We ran HSE06 (partly with r2SCAN force constants) + T-matrix on a Ge_C center in 4H-carborundum (4H polytype, hexagonal (h) C site, charge +1, 1 unpaired electron) (remark: not checked against measurements; the defect's scattering is probably a little low; a charged defect's resonance can depend on the cell's size; leaves out scattering by the defect's spin or reorientation; rough, as its electronic state depends on the k-points; the force constants are rough) and found that its f_res,min from the phonon scattering phase shifts, sharp or broad resonance is 4.5 THz.

We ran PBEsol ΔSCF on r2SCAN geometries on a Zn_Ga center in zinc blende gallium(III) phosphide (F4̄3m) (charge -1, atom: P with 3 Ga at 2.34 Å and 1 Zn at 2.35 Å, 2.3 Å from the defect) (remark: such values missed their lab check, which had only other elements; one k-point can split like atoms by about 0.3 eV) and found that its P 2p core-level binding energy shift from the defect-free crystal is -0.56 eV.

We ran HSE06 on H interstitial in the interfacial region of amorphous Al₂O₃ on the (2̄01) surface of β-Ga₂O₃ (4.3 Å into the β-Ga2O3 from interface 1, bonded to 1 O at charge +1, bonded to 2 Ga at charge -1) (remark: one site in one model; one charge is only metastable; this method missed its lab check; includes rebonding) and found that its mass-weighted atomic displacement on charge capture or emission, ΔQ (+1/-1) is 5.7 amu^½ Å.

When a substrate-free film of 6 cation layers cut parallel to (0001) from a wurtzite-type GaN crystal (P63mc) (2×2 cell, with 2 × (NH2⁻ added on the positive face and H⁺ added on the negative face) per 35 Å² cell) is calculated with LDA on r2SCAN+rVV10 geometries (remark: not checked against measurements; unsure, as the film's gap is nearly or fully closed in r2SCAN+rVV10; includes the effect of the field from its faces' net charge), the slab energy in excess of the bulk crystal and free NH₃ at 0 K, divided by the total area of both surfaces is 1.121 J/m², the E_rel (refs. bulk P63mc WZ and free NH₃, 0 K) is 204.9 meV per cation and the ΔE per surface charge pair added by NH₃ uptake, vs. the bare slab (negative if favorable) is -4.608 eV.